DFT results

HgICl [Pmc21]; derived from perturbation theory for the dielectric response (r2SCAN); nγ − nβ: 0.403
Lu₂OSI₂ [P2₁/m]; derived from perturbation theory for the dielectric response (r2SCAN); nγ − nβ: 0.196
IrI₂Cl [P1̄]; derived from perturbation theory for the dielectric response (r2SCAN); nγ − nβ: 0.165
Lu₂Se₂ClF [Cmcm]; derived from perturbation theory for the dielectric response (r2SCAN); nγ − nβ: 0.269
Lu₂(CN₂)Cl₄ [C2/m]; derived from perturbation theory for the dielectric response (r2SCAN); nγ − nβ: 0.086
orthorhombic TlF [Pbcm]; derived from perturbation theory for the dielectric response (r2SCAN); nγ − nβ: 0.025
NaNbBr₂Cl₆ [P1̄]; derived from perturbation theory for the dielectric response (r2SCAN); nγ − nβ: 0.412
LuSI [Pmmn]; derived from perturbation theory for the dielectric response (r2SCAN); nγ − nβ: 0.097
YTeCl [Pmmn]; derived from perturbation theory for the dielectric response (r2SCAN); nγ − nβ: 0.242